crystal	space group	functional	result
triclinic MgNi₄CoO₈	P-1	r2SCAN+U	magnetisation 0.083 T
rhombohedral BaLa₂P	R-3m	r2SCAN+rVV10	magnetisation 0.073 T; spin polarisation at Fermi level -1 %
tetragonal Ti₃Mn₂	P4/mmm	r²SCAN	magnetisation 0.24 T; spin polarisation at Fermi level -53 %
monoclinic Ni₅(PO₄)₂(P₂O₇)₂	P2₁/c	r2SCAN+U	magnetisation 0.28 T; spin polarisation at Fermi level -20 %
hexagonal Mn₂Te₃	P6₃/mcm	r²SCAN	magnetisation 0.72 T; spin polarisation at Fermi level 95 %
monoclinic Tl₂Y₂PaSe₆	C2/m	r2SCAN+rVV10	magnetisation 0.034 T
rhombohedral ScAm(BO₃)₂	R-3	r²SCAN	magnetisation 0.61 T
tetragonal CrNi₁₅Sn₄	P4/mmm	r²SCAN	magnetisation 0.076 T; spin polarisation at Fermi level 51 %